Calculated properties

zinc phosphorus trisulfide (C2/m) was studied in r2SCAN+rVV10, where its layer thickness between outermost atomic planes equals 3.20 Å, its strain ε of the layer when freed from the bulk equals 0.0 %, its stacking period per layer in the parent crystal equals 6.46 Å and its shortest interlayer contact equals 3.78 Å.
A N atom occupying an O lattice site (NO) in YMo2SbO9 (C2/c) (site 8f at 0.19 0.41 0.92) was studied in DFT-HSE06, where its trap level E_t − E_v (0/+) equals 1.06 eV, its trap depth E_c − E_t (0/+) equals 3.17 eV, its trap level E_t − E_v (−/0) equals 1.41 eV and its trap depth E_c − E_t (−/0) equals 2.82 eV.